β-Si3N4, S-for-N substitution (S(N)), on the N site with 3 Si neighbours at a mean 1.73 Å, net spin 0 μB at charge +1 and 1 μB at charge 0
functional: HSE06 + one-dimensional multiphonon theory
remark: one charge is never the lowest (negative U); one vibration describes it poorly; from an extrapolated curve; near or past the s-wave limit, so it only shows fast capture; such values missed their lab check badly, and real capture can be far faster
direct multiphonon electron capture cross-section at 300 K, charge state +1: 7.8e-14 cm²
direct multiphonon electron capture cross-section at 150 K, charge state +1: 9.7e-14 cm²
direct multiphonon electron capture cross-section at 450 K, charge state +1: 7.2e-14 cm²
electron capture coefficient Cn at 300 K by direct multiphonon capture, initial charge state +1: 1.1e-06 cm³/s
Ea of the electron capture cross section around 300 K, defect initially in charge state +1: 0.00 eV

monoclinic HfO2 [P21/c], vacancy of Hf, net spin 1 μB at charge +1 and 0 μB at charge 0
functional: HISS + one-dimensional multiphonon theory with HSE06 coupling
remark: the same atoms are lower as another defect; the host also self-traps holes; such values missed their lab check badly, and real capture can be far faster
hole capture cross-section σp at 300 K via direct multiphonon emission, defect charge q = 0 before capture: 6.7e-15 cm²

4H-SiC, vacancy-O pair (V(Si)–O(C)), on the hexagonal site of C and the quasi-cubic site of Si, net spin 1 μB at charge -1 and 0 μB at charge -2
functional: r2SCAN + one-dimensional multiphonon theory with HSE06 coupling
remark: the carrier changes its orbital on the way; from an extrapolated curve; other routes probably dominate; such values missed their lab check badly, and real capture can be far faster
hole capture cross-section σp at 300 K via direct multiphonon emission, defect charge q = -2 before capture: 2.8e-23 cm²

InGaZnO4 [P2/m, no. 10], N-for-O substitution (N(O)), with its cations ordered, on the O site with 2 Ga + 2 Zn neighbours at a mean 2.03 Å, net spin 1 μB at charge 0 and 0 μB at charge -1
functional: r2SCAN + one-dimensional multiphonon theory with HSE06 coupling
remark: such values missed their lab check badly, and real capture can be far faster
direct multiphonon electron capture cross-section at 300 K, charge state 0: 1.5e-16 cm²